First-principles data

In incorporated on the Ga sublattice paired with a vacant N site in wurtzite gallium nitride (charge +3) was studied in r2SCAN meta-GGA (remark: such values missed their lab check, which had only other elements), where its ΔEB(Ga 2p) relative to the perfect crystal (initial state, mean of 2 atoms 2.9 Å from the defect centre) equals 2.08 eV, its initial-state Ga 2p core-level binding energy shift relative to the pristine crystal for an atom 3.0 Å from the defect center equals 1.98 eV, its ΔEB(Ga 2p) relative to the perfect crystal (initial state, mean of 2 atoms 3.8 Å from the defect centre) equals 0.92 eV and its ΔEB(Ga 2p) relative to the perfect crystal (initial state, mean of 2 atoms 4.0 Å from the defect centre) equals 0.95 eV.
the bond-breaking step IrF6* → IrF5* + F* on fluorine-precovered iridium (211), 11.0 F nm⁻² (1.09 nm² cell) was studied in optB88-vdW//rev-vdW-DF2 (remark: the same calculation in rev-vdW-DF2 missed its lab check on clean surfaces' barriers; the layer rearranges into a higher form than its reference, and a lower one may exist; the barrier may be too high, as the path starts above the reactants' lowest state; a lower path, on which other bonds change too, may exist), where its ETS − EIS, with the adsorbed reactant as initial state equals 1.01 eV.
A He interstitial defect in cobalt monosilicide (CoSi) (No. 198) (under 1 bar of He, if no compound forms) was studied in PBEsol on rescaled r²SCAN geometries (remark: not checked against measurements), where its log10 of the helium solubility (atoms per host atom) at 100 °C equals -83.7, its log10 of the helium solubility (atoms per host atom) at 400 °C equals -49.1 and its log10 of the helium solubility (atoms per host atom) at 800 °C equals -33.0.
The Ga–vacancy pair in alpha-germanium (in its lowest form at each charge) was studied in r2SCAN meta-GGA, where its relaxation volume in charge state -2 with the Fermi level at the valence band maximum equals -13.2 Å³, its relaxation volume for q = -2, EF at the CBM equals -28.1 Å³, its min. slope of formation energy vs. (001) biaxial tensile strain across orientational variants of the defect, q = -2, EF = VBM equals 55 meV/%, its maximum dE_f/dε over defect orientations for biaxial tensile strain in the (001) plane, q = -2, EF at the VBM equals 122 meV/%, its minimum ∂E_form/∂ε over orientations, uniaxial tension along [110] with lateral relaxation, charge state -2, Fermi level at Ev equals -8 meV/% and its formation energy change per unit tensile strain under [110] uniaxial stress, highest value over orientations, q = -2, EF at the valence band maximum equals 62 meV/%.